Simulation summary

DFT (LDA) run on Rh2Lu2Sb (Immm), in the unit cell of La2Rh2Sb finished: electronic DOS in a window of about ±0.2 eV centered on the Fermi energy = 0.526 states/eV per atom